First-principles data

A sheet of TiPtSeS2Te was studied in r2SCAN meta-GGA (remark: doubtful: it includes the strain energy of another functional's geometry), where its mixing energy relative to isostructural TiPtSe3Te and TiPtS3Te sheets equals -20.90 meV per atom.